First-principles data

- outward diffusion of H at the Mo(110) surface, the most weakly bound atom of an adsorbed layer of 14.3 H atoms/nm² (8 per cell), with the others left on the surface, from its most stable site up to 2.15 Å deep to that on the surface: RPBE on rescaled rev-vdW-DF2 geometries (remark: not checked against measurements; the saddle leads to a state with another adatom moved) overall barrier (without zero-point energy) 0.09 eV
- CH2F2 adsorbed on H-terminated Si(111), with one H on each top Si atom, not dissociated, surface concentration 0.87E14 cm-2: rev-vdW-DF2//r2SCAN+rVV10 (remark: not checked against measurements) adsorption energy (negative if bound) -0.13 eV
- a-InGaZnO4 model prepared by cooling at 270 K/ps, O atom (bonded to 2 In and 1 Zn at 1.92 to 2.14 Å), defect-free quenched configuration #1: r2SCAN with semicore states (remark: such values missed their lab check; a learned potential made the glass) quadrupole coupling C_Q of ¹⁷O 5.09 MHz
- amorphous SiO2 with 4.1 OH per nm², tetrakis(dimethylamido)hafnium adsorbed on a full inhibitor layer of HCOOH (bound by HCOOH + OH* → CHO2* + H2O; 4.1 per nm²), 1.45 nm² cell, gas at 10 Pa: transition-state theory on optB88-vdW//r2SCAN+rVV10 (remark: not checked against measurements; one patch of a glass that a learned potential made; the slab has a lower form; with estimated vibrations) log10 of the equilibrium fractional coverage by the intact molecule, ignoring reactions (250 °C) -9.0
- clean Ru(0001), band of the Al-Cl stretch of Cl bonded to Al and Ru (one mode per cell) at the reacting site after the step AlCl3 → AlCl2* + Cl*, 1.0 nm² surface cell: rev-vdW-DF2 (remark: the product may have lower forms) mean length of the stretching bonds 2.283 Å
- H-passivated Ge(100)-2×1 with each dimer atom bonded to one H, reaction Ge-H* + SnCl4 → Ge-Cl* + SnHCl3, surface cell area 1.28 nm²: HSE06-D3(BJ)//r2SCAN+rVV10 (remark: r2SCAN+rVV10 missed its lab check on barriers) activation barrier (from the adsorbed state) 0.92 eV, transition-state energy (relative to the separated reactants) 0.28 eV
- hydroxylated α-Al2O3(0001), with 15.3 bridging OH per nm², reaction O-H* + SiH4 → O-SiH3* + H2 (first ligand exchange), 1.37 nm² cell: HSE06-D3(BJ)//r2SCAN+rVV10 (remark: r2SCAN+rVV10 missed its lab check on barriers) activation barrier (from the adsorbed state) 1.59 eV, transition-state energy (relative to the separated reactants) 1.22 eV, reverse barrier (from the adsorbed products) 0.59 eV, overall barrier (largest rise from any state to a later one, desorption included) 1.59 eV
- gas-phase dissociation BH3(thf) → BH3 + THF, thf: tetrahydrofuran: B2GP-PLYP-D3(BJ)//ωB97X-D3(BJ) (remark: not checked against measurements) bond dissociation energy at 0 K 0.81 eV
- amorphous In-Ga-Zn oxide (In:Ga:Zn = 1:3:6), O atom (bonded to 1 In, 1 Ga and 1 Zn; 3.62 Å from the defect) at interstitial H (charge +1; as a hydroxyl; nearest metals Zn at 2.5 Å, In at 2.5 Å, Zn at 2.8 Å, In at 2.8 Å and Zn at 2.8 Å): LAK on r2SCAN geometries (remark: such values missed their lab check; a learned potential made the glass) quadrupole coupling C_Q of ¹⁷O 3.67 MHz
- m-HfO2, Mg_Hf defect, total magnetization (μB): 0 for q = 0, 1 for q = -1: HSE06 (remark: one charge is never the lowest (negative U); the carrier changes its orbital on the way; one vibration describes it poorly; from an extrapolated curve; such barriers missed their lab check, and real ones can be far lower) classical capture barrier from the configuration-coordinate curves (electron capture at charge 0) 0.00 eV, Marcus capture barrier (electron capture at charge 0) 0.04 eV
- gas-phase dissociative ionization e⁻ + GeCl(OMe) → Ge(OMe) + Cl⁺ + 2 e⁻: r2SCAN-D4//ωB97X-D3(BJ) (remark: not checked against measurements) thermochemical threshold energy at 0 K 17.36 eV
- cubic diamond (C), In_C defect, in the q = -1 charge state: r²SCAN distance from In to C (the 4 nearest C) 1.90 Å, stretching force constant between In and C (the 4 nearest C) 29.3 eV/Å²
- ordered Hf0.5Zr0.5O2 (Pc), W_Hf defect, total magnetization (μB): 1 for q = -3, 0 for q = -4: HISS (remark: such values missed their lab check) vertical photoionization energy (electron release from charge -4) 1.59 eV
- the gas-phase dissociation (SiH3)2O → SiH2(OSiH3) + H: r2SCAN-D4//ωB97X-D3(BJ) (remark: not checked against measurements) bond dissociation energy at 0 K 3.75 eV
- the reaction CCHCHCCHCHCHCO* → CHCHCHCCHCHC* + CO* on Rh(211): optB88-vdW//rev-vdW-DF2 (remark: the same calculation in rev-vdW-DF2 missed its lab check) activation barrier from the adsorbed reactant 0.30 eV
- amorphous 2:1:1 indium-gallium-zinc oxide, O atom (bonded to 1 In and 2 Ga at 1.82 to 2.20 Å), defect-free quenched configuration #4: LAK on r2SCAN geometries (remark: such values missed their lab check; a learned potential made the glass; the sign means little, as η is near 1) quadrupole coupling C_Q of ¹⁷O 4.30 MHz
- wurtzite AlN with Mg on 16.7% of the cation sites and Ge on 16.7% of the cation sites, stress-free, one quasi-random Al32Mg8Ge8N48 cell, single domain: PBEsol (remark: not checked against measurements) elastic constant C11 333 GPa, elastic constant C12 124 GPa, elastic constant C13 98 GPa, elastic constant C33 318 GPa, elastic constant C44 97 GPa
- beta-Si3N4, Ti_Si-H_i pair, charge +1, C1 symmetry, local vibrational mode: the highest of 4, mainly a stretch of N-H: HSE06 at r2SCAN's lattice (remark: rough, as the stretch pulls hard on its neighbours) harmonic wavenumber 2591 cm-1
- Cu (Fm-3m), H hopping between interstitial positions, tunneling neglected, 1 bar H2, assuming a dilute solution and no compound formation: r2SCAN + harmonic transition-state theory (remark: this method missed its lab check on activation energies) log10 of the permeability in atoms/(m s) (100 °C) 8.1, log10 of the permeability in atoms/(m s) (400 °C) 13.2, log10 of the permeability in atoms/(m s) (800 °C) 15.5
- amorphous 1:3:2 indium-gallium-zinc oxide, Ga atom (bonded to 5 O; 3.36 Å from the defect) at interstitial H (charge -1; as H on metal; nearest metals In at 1.8 Å, Ga at 2.7 Å, Ga at 2.7 Å, Zn at 2.8 Å and Zn at 2.9 Å): HSE06 on r2SCAN geometries (remark: such values missed their lab check; a learned potential made the glass; usually not the lowest form at this charge) quadrupole coupling C_Q of ⁷¹Ga 7.5 MHz
- reactant complex (RC) for HfCl4 + SiF(OSiH3)3 → HfCl3F + SiCl(OSiH3)3 in the gas phase, singlet; second reactant: a molecular model of a fluoride; surface modeled: silica: PW6B95-D3(BJ)//ωB97X-D3(BJ) (remark: not checked against measurements) enthalpy at 298 K relative to the separated reactants -50.9 kJ/mol
- Ti (P6_3/mmc), glide on (10-11) with slip vector 1/3[-12-10]: PBEsol on r2SCAN geometries (remark: not checked against measurements) unstable stacking fault energy (relaxed only along the normal) 800 mJ/m²
- aqueous half-reaction [Fe(CN)5(H2O)]²⁻ + e⁻ ⇌ [Fe(CN)5(H2O)]³⁻, ligand, in any protonation state: cyanide: ωB97M-V/SMD//B3LYP-D4 with 12 explicit outer waters (remark: the method's mean absolute error on like measurements is 0.19 V; a species may have a lower form) standard reduction potential vs SHE 0.34 V
- Ge–O scission in SiGe oxide by F⁻(aq) (cluster model: Ge(OH)3-OSiH3), with 3 extra explicit water molecules and 1 M etchant, via an associative route: r2SCAN-D4/SMD//B3LYP-D4 (remark: this method missed its lab check; the change with temperature is unreliable) log10 of the Eyring rate per bond in s⁻¹ (80 °C, 1 mol/L of etchant) 5.0
- free-standing (110) film of 8 cation layers cut from zinc blende (F-43m) GaN, indices defined for lattice constants 4.5, 4.5, 4.5 Å, nothing adsorbed: r2SCAN+rVV10 (remark: this method missed its lab check) change from the bulk in the spacing between cation layers 1 and 2 (counted from the surface, mean of both faces) -15.8 %, change from the bulk in the spacing between cation layers 2 and 3 (counted from the surface, mean of both faces) 3.9 %, change from the bulk in the spacing between cation layers 3 and 4 (counted from the surface, mean of both faces) -1.4 %, change from the bulk in the spacing between cation layers 4 and 5 (counted from the surface, mean of both faces) 0.8 %
- AlN(0001) surface with hydrogen adatoms, reaction Ga(CH3)3(g) + H* → Ga(CH3)2* + CH4(g) (exchange with a surface group; the molecule's C atom bonds to the surface group's H atom, and the rest of the molecule stays on the surface) at a surface Al atom, H on 3 of every 4 surface atoms, 1.00 nm² slab cell: rev-vdW-DF2//r2SCAN+rVV10 (remark: not checked against measurements; other bonds change too) activation barrier (from the start of the path) 2.87 eV, transition-state energy (relative to the separated reactants) 1.10 eV